{"compound": "OH-terminated α-cristobalite SiO₂(101) bearing 4.9 single Si–OH groups per square nanometer", "system": "O atom (in C3H8O3V; bonded to H and V; donating an H bond to O) of the adsorbed product of the step O-VO(OiPr)2* + H2O → O-VO(OH)(OiPr)* + iPrOH (earlier: VO(OiPr)3 binds at O-H and loses OiPr as iPrOH), coverage 0.61 × 10¹⁴ cm⁻²", "method": "r2SCAN on r2SCAN+rVV10 geometries", "remark": "the product may have lower forms", "ground-state q_Bader(O) [e]": -1.16, "Bader charge on O in the core-hole state, including the charge of the hole [e]": -0.75, "Bader electron gain ΔN of the adsorbate in response to core ionization (overestimates the transferred charge)": 0.20}
{"compound": "pristine bixbyite-type In₂O₃(111)", "system": "surface O atom (bonded to O and 2 In; 0.2 Å below the adsorbate-free surface's top heavy atom) beside reacted F2 (split into 2 × F (on In)), coverage 0.56 × 10¹⁴ cm⁻²", "method": "r2SCAN on r2SCAN+rVV10 geometries", "remark": "other products may be lower", "ground-state q_Bader(O) [e]": -0.65}
{"compound": "cubic Sc2O3", "space_group": "Ia-3", "system": "F on O's site next to Mg on Sc's site, charge 0, on the Sc site with 6 O at 2.12 Å", "method": "r2SCAN", "net atomic charge from Bader analysis for one O atom 2.1 Å from the center of the defect [e]": -1.41, "net atomic charge from Bader analysis for one O atom 2.2 Å from the center of the defect [e]": -1.41, "avg. Bader charge (2 O sites, 2.5 Å from defect center) [e]": -1.41, "avg. Bader charge (2 Sc sites, 2.6 Å from defect center) [e]": 2.08, "net atomic charge from Bader analysis for one Sc atom 3.0 Å from the center of the defect [e]": 2.07, "net atomic charge from Bader analysis for one O atom 3.1 Å from the center of the defect [e]": -1.41}
{"compound": "monoclinic HfO2", "space_group": "P21/c", "system": "N on O's site next to Ti on Hf's site, charge +3, on the O site with 3 Hf at 2.04 to 2.14 Å", "method": "r2SCAN", "net atomic charge from Bader analysis for one O atom 1.5 Å from the center of the defect [e]": -0.84, "net atomic charge from Bader analysis for one O atom 1.9 Å from the center of the defect [e]": -0.89, "net atomic charge from Bader analysis for one O atom 2.2 Å from the center of the defect [e]": -1.32, "net atomic charge from Bader analysis for one O atom 2.5 Å from the center of the defect [e]": -1.31, "net atomic charge from Bader analysis for one O atom 2.9 Å from the center of the defect [e]": -1.28, "net atomic charge from Bader analysis for one Hf atom 2.9 Å from the center of the defect [e]": 2.63}
{"compound": "monoclinic HfO2(001) between Ti3AlC(001) electrodes", "system": "O atom (bonded to 4 Hf at 2.11 to 2.37 Å; 3.7 Å from the defect's centre; 4.3 Å into the monoclinic HfO2(001) from the electrode's outer plane) at H on O's site (1.6 Å into the monoclinic HfO2(001) from the electrode's outer plane) in a stack", "method": "r2SCAN", "remark": "one small model of the interface; the stack's own moments are left out", "q_Bader(O) in the ground state [e]": -1.38, "increase in electron population on the core-hole atom from states within about 1 eV of the Fermi energy": 0.01}
{"compound": "hydroxylated wz-ZnO(0001) (5.6 μ-OH nm⁻²)", "system": "surface O atom (bonded to 2 Zn, and to Sn of the adsorbate; 0.2 Å above the adsorbate-free surface's top heavy atom) beside the adsorbed product of the step O-SnMe3* + H2O → O-SnMe2(OH)* + CH4 (earlier: SnMe4 binds at O-H and loses Me as CH4), coverage 0.92 × 10¹⁴ cm⁻²", "method": "r2SCAN on r2SCAN+rVV10 geometries", "remark": "the slab has an unscreened polarization field; the product may have lower forms", "ground-state q_Bader(O) [e]": -1.27, "Bader charge on O in the core-hole state, including the charge of the hole [e]": -0.79}
{"compound": "amorphous InGaZnO4 with 6.9 OH per nm²", "system": "O atom (in a molecule with no bond to the surface; bonded to C; one of 6 alike) of intact adsorbed W(CO)6, coverage 0.86 per nm²", "method": "r2SCAN on r2SCAN+rVV10 geometries", "remark": "one small patch, and a learned potential made the glass; the surface is metastable, as it has a lower form", "ground-state q_Bader(O) [e]": -1.14, "Bader charge on O in the core-hole state, including the charge of the hole [e]": -0.69, "Bader electron gain ΔN of the adsorbate in response to core ionization (overestimates the transferred charge)": 0.06, "difference between the highest and lowest initial-state O 1s shifts of like atoms [eV]": 0.10}
{"compound": "rhombohedral perovskite LaAlO₃", "system": "nitrogen–vacancy complex (N_{O}–V_{O}), charge +3, atom: O with 1 N at 1.64 Å, 1 Al at 1.84 Å and 3 La at 2.43 to 3.23 Å, 1.6 Å from the defect", "method": "r2SCAN", "O Bader charge q (ground state) [e]": -1.08, "Bader charge difference Δq of O (defective minus pristine crystal) [e]": 0.47}